First-principles data

compound	space group	functional	lowest optical phonon at the zone centre (negative if imaginary) [cm⁻¹]
cubic Mo1 Nb2 Ti1	Fm3̄m	DFT-PBEsol	166.2
trigonal As1 Ga2 In2 Sb3	P3m1	DFT-PBEsol	26.33